[LDA] half-Heusler ZrRuTe: min. optical phonon freq. at Γ (imag. as negative) = 186.8 cm^-1, linear birefringence (e-ray index minus o-ray index) = 0.000
[GGA-PBEsol] SrPd2SiP (I4mm), lattice parameters set to SrPd2GeP values: min. optical phonon freq. at Γ (imag. as negative) = 86.35 cm^-1
[PET-OMat-S (machine-learned potential)] GeSn2Te2Se (C2): min. optical phonon freq. at Γ (imag. as negative) = -83.43 cm^-1
[GGA-PBEsol] TiRu2RhAl2 (P4mm): min. optical phonon freq. at Γ (imag. as negative) = 118.9 cm^-1, basal-plane ρ_e-ph at 300 K = 9.076 uOhm cm, phonon-limited resistivity along the c axis at 300 K = 7.020 uOhm cm, λ_e-ph = 0.164, electron mean free path λ (300 K) = 18.05 nm
[r²SCAN] chalcopyrite zinc germanium arsenide, at 2 GPa: min. optical phonon freq. at Γ (imag. as negative) = 72.31 cm^-1
[CHGNet 0.3.0 (machine-learned potential)] scandium disilicide (ScSi2) (Cmcm) (remark: doubtful: it relaxed to a cell whose proportions differ from the given one's by over 8%): min. optical phonon freq. at Γ (imag. as negative) = 97.62 cm^-1
[GGA-PBEsol] InAl3PSb3 (R3m): min. optical phonon freq. at Γ (imag. as negative) = 38.93 cm^-1
[HSE06] Ga3AlNSb3 (Pmm2): min. optical phonon freq. at Γ (imag. as negative) = -84.30 cm^-1
[GFN1-xTB (tight binding)] Pb5SSe3Te (I4mm), ε = -2.25% along [001], all other strain components zero: min. optical phonon freq. at Γ (imag. as negative) = -72.48 cm^-1
[SevenNet-0 (machine-learned potential)] Zn2Zr3O8 (C2/m): min. optical phonon freq. at Γ (imag. as negative) = 79.36 cm^-1
[MACE-MPA-0 (machine-learned potential)] BaLa2O2 (I4/mmm), on the lattice of BaY2O2: min. optical phonon freq. at Γ (imag. as negative) = 33.85 cm^-1
[LDA] BaPb2N2 (P-3m1): min. optical phonon freq. at Γ (imag. as negative) = 47.34 cm^-1
[PET-OMAD-S (machine-learned potential)] NiCu2 (I4/mmm), uniaxial strain ∥ [110]: -2.4%: min. optical phonon freq. at Γ (imag. as negative) = 146.6 cm^-1
[r²SCAN] Ba2ZnO3 (Pnma), lattice parameters set to Sr2ZnO3 values: min. optical phonon freq. at Γ (imag. as negative) = 51.52 cm^-1
[GGA-PBEsol] AlIn3AsSb3 (Pmm2): min. optical phonon freq. at Γ (imag. as negative) = 35.01 cm^-1
[PET-OMat-S (machine-learned potential)] Pt2Si (I4/mmm): min. optical phonon freq. at Γ (imag. as negative) = 131.9 cm^-1